Calculated properties

Formula; Symmetry; Functional; ΘCW [K]
IrRhTi6; Cmmm; r2SCAN meta-GGA; -251